Task: estimate the vdW-DF-cx result for LiAgVF6 (P312).
Answer: magnetic moment per atom 0.1 μ_B/atom

Q: What does PBEsol+SOC give for Nb3MnFe2 (P4/mmm) (remark: doubtful)?
A: The magnetic moment per atom is 0.3 μ_B/atom.

Task: estimate the PBEsol result for Mg2TiPN4 (Fmm2).
Answer: magnetic moment per atom 0.0 μ_B/atom

Q: What does PBEsol+SOC give for MgLa2CoO6 (R-3) (+1.6% [0001] uniaxial strain)?
A: The magnetic moment per atom is 0.1 μ_B/atom.

Task: estimate the HSE06 result for CrMoN2 (P4/mmm) (at 9 GPa) (remark: doubtful: the run may have ended in a false, metastable or unconverged electronic or spin state).
Answer: magnetic moment per atom 0.3 μ_B/atom

Q: What does optB88-vdW give for Ti3Ag3Au (Cmcm) (Cmcm ordering, 56% unlike pairs)?
A: The magnetic moment per atom is 0.1 μ_B/atom.

Task: estimate the HSE12s result for La2Ru3CoZn4 (P-4m2) (remark: doubtful).
Answer: magnetic moment per atom 0.2 μ_B/atom

Q: What does PBEsol give for MoMnBr5 (C2/c)?
A: The magnetic moment per atom is 0.3 μ_B/atom.

Task: estimate the PBEsol+SOC result for Mn2FeSi (I4/mmm) (remark: doubtful).
Answer: magnetic moment per atom 0.5 μ_B/atom

Q: What does WC give for TaCo4Ge5 (P4/mmm)?
A: The magnetic moment per atom is 0.2 μ_B/atom.

Task: estimate the HSE06 result for Fe2B3 (Cmcm).
Answer: magnetic moment per atom 1.3 μ_B/atom

Task: estimate the r2SCAN result for MnCoAl (I4mm) (remark: doubtful: it relaxed to a cell whose proportions differ from the given one's by over 8%).
Answer: magnetic moment per atom 1.7 μ_B/atom

Task: estimate the optB88-vdW result for Mn4FePtNi4 (P4mm) (+1.6% biaxial strain in the (001) plane, other dimensions held).
Answer: magnetic moment per atom 2.0 μ_B/atom

Task: estimate the r2SCAN result for Hf2TiCrN4 (P2/m).
Answer: magnetic moment per atom 0.2 μ_B/atom

Task: estimate the r2SCAN result for Ti3FeO6 (Cmc21).
Answer: magnetic moment per atom 0.2 μ_B/atom

Q: What does r2SCAN+D3(BJ) give for HfPtVS6 (P-31c)?
A: The magnetic moment per atom is 0.1 μ_B/atom.

Q: What does r2SCAN give for Hf2CoMg (F-43m)?
A: The magnetic moment per atom is 0.3 μ_B/atom.

Task: estimate the HSE06 result for Zr2VAl3 (R-3m) (magnetic moments reversed on every other (0001) plane).
Answer: magnetic moment per atom 0.0 μ_B/atom

Task: estimate the OFR2 result for Mo2Ag3Co3 (Amm2) (remark: doubtful).
Answer: magnetic moment per atom 0.0 μ_B/atom

Task: estimate the LDA result for Hf4Ru3Co (Pmmm) (+1% (001) biaxial strain, out-of-plane dimension fixed).
Answer: magnetic moment per atom 0.0 μ_B/atom

Task: estimate the r2SCAN result for Ru6CoNi3 (P4mm).
Answer: magnetic moment per atom 0.2 μ_B/atom

Q: What does PBEsol give for La2CuN3 (Immm) (+2.4% (100) biaxial strain, out-of-plane dimension fixed)?
A: The magnetic moment per atom is 0.0 μ_B/atom.

Q: What does BEEF-vdW give for Mn2FeAs (F-43m) ((110)-plane biaxial strain: +2%) (remark: doubtful)?
A: The magnetic moment per atom is 0.8 μ_B/atom.

Task: estimate the mBEEF result for Ca2NiN2 (I4/mmm) (+3.6% shear strain between [001] and [110]).
Answer: magnetic moment per atom 0.0 μ_B/atom

Q: What does SOGGA give for Fe2NiZnN (P4/mmm)?
A: The magnetic moment per atom is 0.7 μ_B/atom.

Q: What does WC give for FePb (P6/mmm) (parallel spins)?
A: The magnetic moment per atom is 1.2 μ_B/atom.

Task: estimate the r2SCAN result for MnIn (P4/mmm).
Answer: magnetic moment per atom 1.9 μ_B/atom

Q: What does r2SCAN give for K2RuCl6 (P-3m1)?
A: The magnetic moment per atom is 0.2 μ_B/atom.

Task: estimate the LDA+U result for MgV2O5 (Cmcm) (at 12 GPa).
Answer: magnetic moment per atom 0.2 μ_B/atom

Q: What does HSE06 give for Pb2FeMoO6 (I4/m) (remark: doubtful)?
A: The magnetic moment per atom is 0.4 μ_B/atom.

Task: estimate the OFR2 result for Au2Co2TeO6 (C2/m) (at the lattice parameters of Ag2Co2TeO6).
Answer: magnetic moment per atom 0.5 μ_B/atom

Task: estimate the LDA result for Fe3Pt2Pd3 (P-4m2) ((001)-plane biaxial strain: +4.5%).
Answer: magnetic moment per atom 1.3 μ_B/atom